Calculated properties

With PBEsol on HSE06 geometries, we obtain for the Nᵢ-C_{Si} complex in Si-I (charge 0, spin 1/2, about C1 symmetry, nucleus: Si with 4 Si at 2.32 to 2.41 Å, 2.37 Å from the atom with the most spin) (remark: the isotropic part lacks core polarization) an isotropic hyperfine interaction with the ²⁹Si nucleus of -38.4 MHz and a ²⁹Si anisotropic hyperfine parameter b (with A∥ = a + 2b) of -3.09 MHz.